{"formula": "solid Cr(C8H12BN)(CO)3 (C8H12BN has SMILES C1=CB2CCCCN2C=C1)", "case": "molecular crystal, SG P21/c, 4 f.u./primitive cell", "xc": "r²SCAN+rVV10//rev-vdW-DF2", "remark": "the same calculation in rev-vdW-DF2 missed its lab check on differences between like compounds", "static sublimation energy (no vibrations) [kJ/mol]": 124.4, "sublimation enthalpy at 298 K [kJ/mol]": 118.7}
{"formula": "ferroelectric orthorhombic hafnium(IV) oxide", "case": "nearest-neighbor Al_Hf–H_i pair, charge 0, C1 symmetry, local vibrational mode: the 2nd highest of 2, a bend or wag of H across its bond to O", "xc": "RPBE at r²SCAN's lattice", "harmonic wavenumber [cm-1]": 1109}
{"formula": "attack by two HF(aq) on the SiN_x model cluster SiH(OH)2-NHSiH3 with rupture of the Si–N bond", "case": "microsolvated by 3 additional H2O, c(preassociated etchant) = 1 mol/L, associative path", "xc": "ωB97M-V/C-PCM//B3LYP-D4", "remark": "this method missed its lab check", "Gibbs energy of the reactant complex relative to the separated reactants (25 °C) [kJ/mol]": 28.0, "Gibbs energy of the first transition state relative to the separated reactants (Si-F forms, 25 °C) [kJ/mol]": 48.3, "Gibbs energy of the intermediate relative to the separated reactants (adduct, 25 °C) [kJ/mol]": -10.1, "Gibbs energy of the product complex relative to the separated reactants (25 °C) [kJ/mol]": -46.6}
{"formula": "AlAs4In3", "sg": "P-43m, No. 215", "case": "Ag_i, ordered phase of the alloy", "xc": "hybrid DFT (HSE06)", "distance from the Ag atom to its nearest neighbour, As (charge +1) [Å]": 2.65}
{"formula": "low-cristobalite SiO2(101) (single-silanol coverage: 4.9 nm⁻²)", "case": "band of the antisymmetric Hf-Cl stretch of Cl bonded to Hf (one mode per cell) at the reacting site after the step Zr-O-H* + HfCl4 → Zr-O-HfCl3* + HCl (earlier: ZrCl4 binds at O-H and loses Cl as HCl, then H2O replaces the grafted group's Cl with OH, releasing HCl (three times)), cell area 1.6 nm²", "xc": "r²SCAN+rVV10", "remark": "not checked against measurements; the product may have lower forms; less sure, as it couples to atoms that were held", "infrared intensity (per cell, field normal to the surface) [km/mol]": 0.3}
{"formula": "initially bare Ge(100), with buckled dimers (p(2×2)), then modified (added HCl: 3.1 per nm²)", "case": "recoil ejection of GeCl from the surface, kick along the outward normal to the group GeCl as a whole, which has 3 Ge-Ge bonds to the surface and whose Ge lies 2.03 Å below the highest atom, 1.28 nm² cell at 0 K, one trajectory after a recoil of 6.964 eV", "xc": "r²SCAN molecular dynamics", "magnetic moment within the GeCl's atomic spheres (at 16.19 fs) [μB]": 0.00, "magnetic moment within the GeCl's atomic spheres (at 31.59 fs) [μB]": 0.00, "magnetic moment within the GeCl's atomic spheres (at 51.39 fs) [μB]": 0.00, "magnetic moment within the GeCl's atomic spheres (at 73.39 fs) [μB]": 0.04, "magnetic moment within the GeCl's atomic spheres (at 97.59 fs) [μB]": 0.02, "magnetic moment within the GeCl's atomic spheres (at 128.39 fs) [μB]": 0.00}
{"formula": "5-layer stack of H-MoTe2 in AbA CaC BcB CaC AbA stacking", "case": "site order: bottom to top, uppercase = anion", "xc": "rev-vdW-DF2", "remark": "not checked against measurements; sensitive to the choice of valence shells", "spacing between the facing atomic planes of layers 1 and 2 (from the bottom) [Å]": 3.439, "spacing between the facing atomic planes of layers 2 and 3 (from the bottom) [Å]": 3.444, "spacing between the facing atomic planes of layers 3 and 4 (from the bottom) [Å]": 3.444, "spacing between the facing atomic planes of layers 4 and 5 (from the bottom) [Å]": 3.439}
{"formula": "m-zirconium(IV) oxide", "case": "nearest-neighbor Ge_Zr–Ti_Zr pair, charge -2, atom: Ge with 3 O at 1.92 to 2.02 Å, part of the defect", "xc": "PBEsol ΔSCF on r²SCAN geometries", "remark": "such values missed their lab check", "core-level Ge 2p binding-energy shift (relative to Ge on Zr's site at charge 0) [eV]": -1.85}